Calculated properties

When a surface O atom (bonded to Si; accepting an H bond from N, accepting an H bond from O; level with the adsorbate-free surface's top heavy atom) beside reacted HNEt2 (turned into C4H12N (with H from the slab, with no bond to the surface)) on α-SiO<sub>2</sub>(0001) (quartz) with 9.7 geminal Si–OH groups per nm² (coverage 0.70 per nm²) is calculated with r2SCAN ΔSCF on r2SCAN+rVV10 geometries (remark: its lab check passed, but had no case like this; other products may be lower), the O 1s core ionization energy (relative to the vacuum level of the surface with no adsorbate, calibrated using one experimental peak) is 536.11 eV, the XPS chemical shift of O 1s from the substrate component is -1.90 eV, the O 1s initial-state shift vs. the substrate line is -1.57 eV and the relaxation contribution to the O 1s chemical shift with respect to the substrate peak is -0.33 eV.

We ran HSE06 ΔSCF on r2SCAN+rVV10 geometries on an O atom (in C8H20N2OTa; bonded to H and Ta, and to Hf of the surface) of the adsorbed product of the step O-Ta(NtBu)(NEt2)2* + H2O → O-Ta(NtBu)(NEt2)(OH)* + HNEt2 (earlier: Ta(NtBu)(NEt2)3 binds at O-H and loses NEt2 as HNEt2) on hydroxylated m-HfO<sub>2</sub>(-111) with terminal and bridging OH coverages of 2.3 and 2.3 nm⁻² (coverage 0.76 per nm²) (remark: its lab check passed, but had no case like this; the product may have lower forms) and found that its O 1s core ionization energy (relative to the vacuum level of the surface with no adsorbate, calibrated using one experimental peak) is 537.20 eV and its XPS chemical shift of O 1s from the substrate component is 2.00 eV.